Calculated properties

A surface O atom (bonded to 3 Hf, and to Si of the adsorbate; 1.4 Å below the adsorbate-free surface's top heavy atom) beside intact adsorbed SiH3(NMe2) on hydroxylated monoclinic HfO₂ (-111) facet with 2.3 terminal OH and 2.3 μ-OH groups per nm² (coverage 0.76 per nm²) was studied in PBEsol ΔSCF on r2SCAN+rVV10 geometries (remark: its lab check passed, but had no case like this), where its O 1s binding energy (referenced to the vacuum level of the adsorbate-free surface, calibrated to one measured line) equals 535.81 eV and its O 1s core-level shift with respect to the substrate line equals 0.47 eV.